DFT results

The reaction O-H* + SiH3(nBu) → O-SiH2(nBu)* + H2 (SiH3(nBu) = butylsilane) on amorphous SiO2 with 4.1 OH per nm² (1.45 nm² cell) was studied in ωB97M-V//r2SCAN+rVV10 (remark: r2SCAN+rVV10 missed its lab check on barriers; one patch of a glass that a learned potential made; the slab has a lower form), where its activation barrier from the adsorbed state equals 1.74 eV and its transition-state energy relative to the separated reactants equals 0.98 eV.